Calculated properties

| crystal | space group | case | theory | remark | energy of substitution [eV] |
|---|---|---|---|---|---|
| Li₃Ag | P6₃/mmc | magnesium-on-lithium substitution, sublattice concentration 1/18 | DFT (PBEsol) | - | -0.19 |
| Ni₂B | I4/mcm | carbon-on-boron substitution, sublattice concentration 1/8 | DFT (PBEsol) | - | 2.19 |
| W₂Mo₂SeTe₇ | Pm | bismuth-on-tellurium substitution (site 5 of 7), sublattice concentration 1/14 | optB88-vdW | doubtful: it includes the strain energy of another functional's geometry | 1.11 |
| Nb₆As₅P | C2 | germanium-on-arsenic substitution (site 1 of 3), sublattice concentration 1/15 | DFT (PBE) | doubtful: it includes the strain energy of another functional's geometry | 0.89 |
| K3AuO | Pm-3m | F substituting for O, 1 in 7 | DFT-LDA | doubtful: it includes the strain energy of another functional's geometry | -2.54 |
| GeS | - | arsenic-on-sulfur substitution in a sheet, sublattice concentration 1/16 | SevenNet-0 (machine-learned potential) | - | 0.99 |
| chalcopyrite AgInS2 | I-42d | Pb substituting for Ag, 1 in 8 | TPSS | doubtful: it includes the strain energy of another functional's geometry | 0.56 |
| Mg2SnGeO6 | R3 | Si substituting for Ge, 1 in 4 | DFT (PBEsol) | - | -2.72 |
| Ga3V3N8 | Pm | Si substituting for N (site 3 of 8), 1 in 16 | AM05 | doubtful: it includes the strain energy of another functional's geometry | 1.58 |
| GeSi₃C | P1 | boron-on-carbon substitution (next to 3 Ge and 1 Si), sublattice concentration 1/6 | MACE-MPA-0 (machine-learned potential) | - | -0.44 |
| ThCr2Si2 | I4/mmm | Ta substituting for Th, 1 in 5 | r2SCAN meta-GGA | doubtful: it includes the strain energy of another functional's geometry | 3.93 |
| cubic AlP | - | gallium-on-aluminum substitution, sublattice concentration 1/16 | DFT-LDA | doubtful: it includes the strain energy of another functional's geometry | 0.45 |
| B2 RuAl | Pm-3m | germanium-on-aluminum substitution, sublattice concentration 1/16 | r2SCAN meta-GGA | - | 0.54 |
| Ga6N5P | Cm | Se substituting for N (site 3 of 5), 1 in 10 | DFT (PBEsol) | - | 2.09 |
| scheelite CaWO₄ | - | molybdenum-on-tungsten substitution, sublattice concentration 1/4 | rSCAN | doubtful: it includes the strain energy of another functional's geometry | 0.35 |
| stishovite (SiO2) | P42/mnm | B substituting for Si, 1 in 8 | PBEsol+D3 | doubtful: it includes the strain energy of another functional's geometry | 5.02 |
| MoSTe | P-3m1 | nitrogen-on-sulfur substitution, -0.8% biaxial strain in the (0001) plane (indexed on the ordered cell), 1 in 8 | PBE+D3(BJ) | - | 1.79 |
| SrGaAl₂Si | P-3m1 | indium-on-gallium substitution, sublattice concentration 1/8 | MACE-MPA-0 (machine-learned potential) | - | 0.54 |
| SiGe | Imm2 | antimony-on-germanium substitution, sublattice concentration 1/16 | optB86b-vdW | doubtful: it includes the strain energy of another functional's geometry | 0.89 |
| TiRuTe | F-43m | arsenic-on-tellurium substitution, sublattice concentration 1/8 | PET-OMat-S (machine-learned potential) | - | 0.08 |
| Si₂CGe | P3m1 | phosphorus-on-germanium substitution, sublattice concentration 1/9 | LAK | doubtful: it includes the strain energy of another functional's geometry | -0.84 |
| wurtzite BN | - | sulfur-on-nitrogen substitution, sublattice concentration 1/36 | DFT (PBE) | - | 8.47 |
| Al5P4As | R3m | C substituting for P (site 1 of 4), 1 in 12 | DFT-LDA | doubtful | 2.53 |
| In3P2Sb | P3m1 | Sn substituting for Sb, 1 in 4 | WC | doubtful: it includes the strain energy of another functional's geometry | 0.45 |